Boltzmann equation in the hybrid HSE06 predicts that Lu2O2(O2) (space group C2/m) (temperature: 300) has a mean lattice thermal conductivity in HSE06 at 300 K of 19.1 W/(m K), a lattice thermal conductivity in its worst direction at 300 K by the Boltzmann equation in HSE06 of 16.66 W/(m K), a ratio of the best direction's lattice thermal conductivity to the worst's at 300 K by the Boltzmann equation in HSE06 of 1.24, a mean width of the phonons, as a share of their frequency, at 300 K by the Boltzmann equation in HSE06 of 1.26 % and a share of the lattice thermal conductivity that is tunnelling between modes at 300 K by the Boltzmann equation in HSE06 of 0.87 %.